Crystal; Space group; Theory; Result
Sn2GeSi2CN8; Pm; PET-OMat-S+D3(BJ) (machine-learned potential); atomic volume 12 Å³ per atom
Ti2HfCN2; Immm; DFT-PBE; ΔEf -1.5 eV per atom